Within DFT-HSE06, a (11-20)-oriented surface of In$_{4}$AlN$_{3}$P$_{2}$ (R3m) (5.5 Å film) is found to have an electron affinity of 4.2 eV.
A (110)-oriented surface of Sr$_{2}$SnO$_{4}$ (strontium orthostannate) (Cmce) (10.4 Å film) was studied in HISS, where its electron affinity equals 2.1 eV.
Within DFT-PBEsol, a neutral silicon-on-tellurium antisite defect (SiTe) in a sheet of YSiTe$_{3}$ (40-atom cell) is found to have an electron affinity of 5.0 eV.
A slab model of the (10-10) surface of RbVBr$_{3}$ (about 13 Å thick, with Na for the outermost Rb) was studied in DFT-PBEsol, where its electron affinity equals 3.0 eV.
Within PBEsol+D3(BJ), a (100)-oriented surface of GaAl$_{4}$N$_{5}$ (I-4) (7.0 Å film) is found to have an electron affinity of 5.2 eV.
The (100) surface of CaAg2SnS4 (I-42m) (15.3 Å film) was studied in sX-LDA, where its electron affinity equals 4.5 eV.
A (10-10)-oriented surface of Li$_{2}$TeF$_{6}$ (P-31m) (13.1 Å film) was studied in DFT-HSE06, where its electron affinity equals 1.8 eV.
Within r2SCAN+rVV10, a (100)-oriented surface of HgZnTe$_{2}$ (Pmn2$_{1}$) (4.4 Å film) is found to have an electron affinity of 3.5 eV.
A (010)-oriented surface of Al$_{2}$BAs$_{3}$ (Imm2) (17.1 Å film) was studied in DFT-HSE06, where its electron affinity equals 3.8 eV.
Within DFT-r2SCAN, an atomically thin sheet of CoSb$_{2}$O$_{3}$Br$_{2}$ (remark: not the ground state) is found to have an electron affinity of 3.9 eV.
A (10-10)-oriented surface of ScAl$_{5}$N$_{6}$ (P31m) (14.3 Å film) was studied in DFT-HSE06, where its electron affinity equals 2.4 eV.
Within DFT-r2SCAN, a (010)-oriented surface of LuO$_{2}$ (C2/m) (3.6 Å film) is found to have an electron affinity of 2.0 eV.